When orthorhombic Dy2Hg3Sn3 (Pmmm, orthorhombic) is calculated with DFT (r2SCAN), the shear modulus μ is 21 GPa and the Young's modulus is 57 GPa.

We ran DFT (r2SCAN) on hexagonal CdTi3N2 (P6_3/mmc, hexagonal) and found that its shear modulus μ is 107 GPa and its Young's modulus is 264 GPa.

We ran r2SCAN+rVV10 on α-AgSbS2 (C2/c, monoclinic) and found that its shear modulus μ is 12 GPa and its Young's modulus is 31 GPa.

When monoclinic GeAs is calculated with r2SCAN+rVV10, the shear modulus μ is 25 GPa and the Young's modulus is 60 GPa.

When LiTbS2 (R-3m) is calculated with DFT (r2SCAN), the shear modulus μ is 31 GPa and the Young's modulus is 76 GPa.

When trigonal InSb2S3 (P-3m1, trigonal) is calculated with r2SCAN+rVV10, the shear modulus μ is 10 GPa and the Young's modulus is 27 GPa.

When orthorhombic MgHg2Se2S (Cmc2_1, orthorhombic) is calculated with r2SCAN+rVV10, the shear modulus μ is 14 GPa and the Young's modulus is 39 GPa.

When La2Al7 (P-3m1) is calculated with DFT (r2SCAN), the shear modulus μ is 48 GPa and the Young's modulus is 117 GPa.